VRuRh2 [P4/mmm]
functional: DFT-r2SCAN
unscreened plasma energy of free electrons: 6.37 eV
least unscreened plasma energy over polarisations: 6.09 eV
lowest plasmon: 9.61 eV
plasmonic quality −ε1/ε2 at 633 nm: 0.07
sunlight absorbed by an opaque piece: 27 %
daylight through a 10 nm film: 5 %

Y3Mg2Ir3Zn [Amm2]
functional: DFT-r2SCAN
unscreened plasma energy of free electrons: 3.33 eV
least unscreened plasma energy over polarisations: 3.11 eV
lowest plasmon: 13.72 eV
plasmonic quality −ε1/ε2 at 633 nm: 0.12
sunlight absorbed by an opaque piece: 40 %
daylight through a 10 nm film: 21 %

ScCuGe [P-62m]
functional: DFT-r2SCAN
unscreened plasma energy of free electrons: 1.83 eV
least unscreened plasma energy over polarisations: 1.46 eV
lowest plasmon: 16.03 eV
sunlight absorbed by an opaque piece: 50 %
daylight through a 10 nm film: 24 %
width of hyperbolic range: 0.00 eV

Sr4NiGa3 [Pmm2]
functional: DFT-r2SCAN
unscreened plasma energy of free electrons: 2.64 eV
least unscreened plasma energy over polarisations: 1.81 eV
lowest plasmon: 10.48 eV
plasmonic quality −ε1/ε2 at 633 nm: 0.32
sunlight absorbed by an opaque piece: 46 %
daylight through a 10 nm film: 40 %

SrCa5Cd4 [P4/mmm]
functional: DFT-r2SCAN
unscreened plasma energy of free electrons: 4.66 eV
least unscreened plasma energy over polarisations: 3.98 eV
lowest plasmon: 8.57 eV
plasmonic quality −ε1/ε2 at 633 nm: 0.92
sunlight absorbed by an opaque piece: 31 %
daylight through a 10 nm film: 50 %

SrZnGa3 [I-4m2]
functional: DFT-r2SCAN
unscreened plasma energy of free electrons: 5.04 eV
least unscreened plasma energy over polarisations: 3.69 eV
lowest plasmon: 12.86 eV
sunlight absorbed by an opaque piece: 41 %
daylight through a 10 nm film: 15 %
width of hyperbolic range: 0.00 eV

Ti3CrIn2C2 [P3m1]
functional: DFT-r2SCAN
unscreened plasma energy of free electrons: 3.37 eV
least unscreened plasma energy over polarisations: 1.30 eV
lowest plasmon: 15.24 eV
sunlight absorbed by an opaque piece: 47 %
daylight through a 10 nm film: 22 %
width of hyperbolic range: 0.06 eV

MgPt5As [P4/mmm]
functional: DFT-r2SCAN
unscreened plasma energy of free electrons: 4.34 eV
plasmonic quality −ε1/ε2 at 633 nm: 0.07
sunlight absorbed by an opaque piece: 37 %
daylight through a 10 nm film: 12 %
mean interband ε2 from 800 to 2500 nm: 31

La2Rh4Ge3Si [P-4m2]
functional: DFT-r2SCAN
unscreened plasma energy of free electrons: 4.02 eV
least unscreened plasma energy over polarisations: 2.33 eV
lowest plasmon: 15.17 eV
plasmonic quality −ε1/ε2 at 633 nm: 0.13
sunlight absorbed by an opaque piece: 43 %
daylight through a 10 nm film: 34 %

Gd3N2S [P-3m1]
functional: DFT-r2SCAN
unscreened plasma energy of free electrons: 3.70 eV
least unscreened plasma energy over polarisations: 1.75 eV
lowest plasmon: 1.68 eV
interband onset: 0.56 eV
width of clear window above plasmon: 0.00 eV
sunlight absorbed by an opaque piece: 62 %

NiPd3Te8 [C2/m]
functional: r2SCAN+rVV10
unscreened plasma energy of free electrons: 4.78 eV
least unscreened plasma energy over polarisations: 4.49 eV
lowest plasmon: 18.11 eV
plasmonic quality −ε1/ε2 at 633 nm: 0.98
sunlight absorbed by an opaque piece: 27 %
daylight through a 10 nm film: 22 %

La2Pd4ZnAs3 [P-4m2]
functional: DFT-r2SCAN
unscreened plasma energy of free electrons: 3.69 eV
least unscreened plasma energy over polarisations: 2.80 eV
lowest plasmon: 13.11 eV
sunlight absorbed by an opaque piece: 48 %
daylight through a 10 nm film: 36 %
width of hyperbolic range: 0.00 eV

Pd6PtCu5 [P2/m]
functional: DFT-r2SCAN
unscreened plasma energy of free electrons: 4.50 eV
least unscreened plasma energy over polarisations: 3.62 eV
plasmonic quality −ε1/ε2 at 633 nm: 0.70
sunlight absorbed by an opaque piece: 30 %
daylight through a 10 nm film: 26 %
width of hyperbolic range: 0.00 eV

Zr8Co2Zn [C2/m]
functional: DFT-r2SCAN
unscreened plasma energy of free electrons: 2.44 eV
least unscreened plasma energy over polarisations: 2.06 eV
lowest plasmon: 15.83 eV
sunlight absorbed by an opaque piece: 41 %
daylight through a 10 nm film: 18 %
width of hyperbolic range: 0.00 eV

Nb4GaB [P4/mcc]
functional: DFT-r2SCAN
unscreened plasma energy of free electrons: 3.48 eV
least unscreened plasma energy over polarisations: 3.03 eV
lowest plasmon: 20.31 eV
sunlight absorbed by an opaque piece: 41 %
daylight through a 10 nm film: 16 %
width of hyperbolic range: 0.00 eV

ScInGa2 [P4/mmm]
functional: DFT-r2SCAN
unscreened plasma energy of free electrons: 6.47 eV
least unscreened plasma energy over polarisations: 6.23 eV
lowest plasmon: 13.63 eV
plasmonic quality −ε1/ε2 at 633 nm: 0.42
sunlight absorbed by an opaque piece: 31 %
daylight through a 10 nm film: 14 %

Ta4Cr3Fe [Pmmm]
functional: DFT-r2SCAN
unscreened plasma energy of free electrons: 4.84 eV
least unscreened plasma energy over polarisations: 4.40 eV
lowest plasmon: 22.51 eV
sunlight absorbed by an opaque piece: 42 %
daylight through a 10 nm film: 15 %
width of hyperbolic range: 0.00 eV

NbCoRuAl [F-43m]
functional: DFT-r2SCAN
unscreened plasma energy of free electrons: 2.86 eV
lowest plasmon: 19.22 eV
sunlight absorbed by an opaque piece: 49 %
daylight through a 10 nm film: 19 %
mean interband ε2 from 800 to 2500 nm: 21

Ag5Se2S [Imm2]
functional: DFT-r2SCAN
unscreened plasma energy of free electrons: 2.69 eV
least unscreened plasma energy over polarisations: 2.56 eV
lowest plasmon: 1.28 eV
width of clear window above plasmon: 0.00 eV
sunlight absorbed by an opaque piece: 70 %
daylight through a 10 nm film: 60 %

BaPd2Zn5 [Immm]
functional: DFT-r2SCAN
unscreened plasma energy of free electrons: 4.97 eV
least unscreened plasma energy over polarisations: 4.31 eV
lowest plasmon: 10.64 eV
plasmonic quality −ε1/ε2 at 633 nm: 1.6
sunlight absorbed by an opaque piece: 24 %
daylight through a 10 nm film: 34 %

Sr2Pd4GeP3 [P-4m2]
functional: DFT-r2SCAN
unscreened plasma energy of free electrons: 4.33 eV
least unscreened plasma energy over polarisations: 3.49 eV
lowest plasmon: 15.11 eV
plasmonic quality −ε1/ε2 at 633 nm: 0.81
sunlight absorbed by an opaque piece: 39 %
daylight through a 10 nm film: 46 %

LaNiCuAl2 [P4/nmm]
functional: DFT-r2SCAN
unscreened plasma energy of free electrons: 4.34 eV
least unscreened plasma energy over polarisations: 3.10 eV
lowest plasmon: 13.40 eV
plasmonic quality −ε1/ε2 at 633 nm: 0.44
sunlight absorbed by an opaque piece: 36 %
daylight through a 10 nm film: 34 %

SrAg2In2 [I4/mmm]
functional: DFT-r2SCAN
unscreened plasma energy of free electrons: 5.19 eV
least unscreened plasma energy over polarisations: 4.98 eV
lowest plasmon: 9.19 eV
plasmonic quality −ε1/ε2 at 633 nm: 0.53
sunlight absorbed by an opaque piece: 33 %
daylight through a 10 nm film: 28 %

CrHfN [P4/nmm]
functional: DFT-r2SCAN
unscreened plasma energy of free electrons: 3.71 eV
least unscreened plasma energy over polarisations: 1.11 eV
lowest plasmon: 18.21 eV
sunlight absorbed by an opaque piece: 50 %
daylight through a 10 nm film: 27 %
width of hyperbolic range: 0.08 eV